Computed values

[r²SCAN+rVV10] Cu2O(100) with 5.6 bridging OH per nm² (a model of copper's native oxide), carrying the product of RuCp2 → C10H9Ru* + H* (by C-H scission, and then H2O leaves to the gas, taking the surface's OH with it), H2 adsorbed, 1.43 nm² of surface per supercell (remark: the precursor's own reaction is doubtful): closest H···Cu contact, H of the molecule to Cu of the surface = 2.93 Å, net Bader charge on the adsorbed molecule = 0.00 e
[transition-state theory on rev-vdW-DF2//r²SCAN+rVV10] hydroxylated monoclinic ZrO2(-111), with 4.5 bridging OH per nm², reaction O-H* + Zr(NMe2)4 → O-Zr(NMe2)3* + HNMe2 (Zr(NMe2)4 = tetrakis(dimethylamido)zirconium) at a full inhibitor layer of bis(dimethylamino)dimethylsilane (bound by SiMe2(NMe2)2 + H* → SiC4H12N* + C2H7N; 2.3 per nm²), 1.33 nm² cell, gas at 10 Pa (remark: not checked against measurements; from a constrained structure, not a true saddle; the final products' energy is unknown; the reference layer relaxed to a lower form; with estimated vibrations): log10 of the net rate per site in s⁻¹ at 150 °C, for this reaction in the absence of competing ones = -66.2, log10 of the net rate per site in s⁻¹ at 250 °C, for this reaction in the absence of competing ones = -55.1, log10 of the net rate per site in s⁻¹ at 350 °C, for this reaction in the absence of competing ones = -47.6
[DD-PBE0 on r²SCAN geometries] interstitial Sn impurity in hydrogenated silicon carbonitride dielectric (amorphous SiCN:H, [H] = 39 at.%), in the 0 charge state, mean over the most stable site of each cell (remark: not checked against measurements; the glass is a bond-switching model): solution energy relative to an isolated Sn atom = -1.64 eV
[CCSD(T)//ωB97X-D3(BJ)] gas-phase dissociative electron attachment e⁻ + InCl2(NMe2) → InCl2⁻ + NMe2 (remark: not checked against measurements): minimum energy thermochemically required for the reaction at 0 K = -0.87 eV